DFT results

Fe6CoPd5 (space group Immm) by PET-OMat-S (machine-learned potential) → formation energy -0.03 eV per atom
Mo₃S₂SeTe₃ (space group Cm, monoclinic), 2D sheet, 1L nanosheet by rVV10 → formation energy -0.39 eV per atom
Sr2Cu3Ga4Ge (space group P-4m2) by PBEsol → formation energy -0.34 eV per atom
Zr3S2Se4 (space group C2/m), sheet, 1 layer by rVV10 → formation energy -1.34 eV per atom
SrBa₃ (space group Cmcm, orthorhombic) by r2SCAN+SOC (remark: doubtful: it includes the strain energy of another functional's geometry) → formation energy 0.00 eV per atom
CdSiP2 (space group I-42d) by r2SCAN+D3(BJ) → formation energy -0.28 eV per atom [experiment: formation enthalpy = -108.8 kJ/mol]
Zr₃Se₂ (space group I4/mmm, tetragonal) by HSE06 (remark: doubtful: it includes the strain energy of another functional's geometry) → formation energy -1.21 eV per atom
Hf₃Te₂ (space group I4/mmm, tetragonal) by rVV10 → formation energy -0.53 eV per atom
BaS6 (space group C2/c) by r2SCAN → formation energy -0.65 eV per atom
TlCdCsCl₆ (space group P312, trigonal) by r2SCAN → formation energy -1.40 eV per atom
NbZr₃Hf₂N₆ (space group P4mm, tetragonal) by PBEsol → formation energy -1.85 eV per atom
In₄AuPd (space group P4/mmm, tetragonal) by r2SCAN → formation energy -0.40 eV per atom
AlInSr₆ (space group I4/mmm, tetragonal) by PBEsol → formation energy -0.14 eV per atom
Ga5P2Sb3 (space group R3m) by r2SCAN → formation energy -0.26 eV per atom
GaIn₃Te₃Se, 2D sheet by vdW-DF-cx (remark: doubtful: it includes the strain energy of another functional's geometry) → formation energy -0.22 eV per atom
BeZnS2 (space group Pmc21) by LDA (remark: doubtful: it includes the strain energy of another functional's geometry) → formation energy -1.02 eV per atom
In₂Zn₂PNO₂ (space group Pm, monoclinic) by r2SCAN → formation energy -0.79 eV per atom
Sc₅Se₄S (space group I4/m, tetragonal) by WC (remark: doubtful: it includes the strain energy of another functional's geometry) → formation energy -1.82 eV per atom
Zn₂HgS₃ (space group R3m, rhombohedral) by mBEEF (remark: doubtful: it includes the strain energy of another functional's geometry) → formation energy -0.61 eV per atom
CuPtSrAs₂ (space group P4/nmm, tetragonal) by PBEsol → formation energy -0.70 eV per atom
Al₆Mo₂TiSc₇ (space group C2, monoclinic) by PBEsol → formation energy -0.37 eV per atom
PdCs₂H₄ (space group I4/mmm, tetragonal) by HSE06 → formation energy -0.36 eV per atom
Bi₂Ba₂O₂Te₃ (space group C2/m, monoclinic) by r2SCAN+D3(BJ) → formation energy -1.58 eV per atom
CuRu₂O₆ (space group P4₂/mnm, tetragonal) by PBEsol → formation energy -0.95 eV per atom